Computed values

Task: estimate the r2SCAN result for ordered CaHf0.5Zr0.5Sb2 (P2/m, no. 10).
Answer: lattice constant a 7.304 Å, lattice constant b 4.218 Å and lattice constant c 7.704 Å

Task: estimate the r2SCAN result for the (110) surface of MgRuIn2 (Cmcm) (9.7 Å film).
Answer: mean distance to the nearest neighbour 2.624 Å, distance between the film's outermost nuclei 8.917 Å and shortest distance between two atoms 2.431 Å

Task: estimate the PBEsol result for CoCuSn6 (R-3, no. 148) (remark: without LO-TO splitting).
Answer: highest zone-center phonon 247 cm⁻¹

Task: estimate the HISS result for silver substituting for zinc (next to 4 Al, 4 Ta and 4 Zn) in Ta2Zn3Al3 (Pmmm, no. 47) (1-in-12 replacement).
Answer: density of states within about 0.4 eV of the Fermi level 0.213 states/eV per atom